First-principles data

| Formula | Symmetry | Method | Remark | Effective mass of electrons [m_e] |
|---|---|---|---|---|
| ScInGa2O6 | R3 | PBE | - | 0.29 |
| molysite (FeCl3) | R-3 | r²SCAN+rVV10 | doubtful | 4.05 |
| Al₄GaInAs₆ | P3m1, trigonal | PBEsol | - | 0.07 |
| AlFe₂BiO₆ | R3, rhombohedral | LDA | - | 1.62 |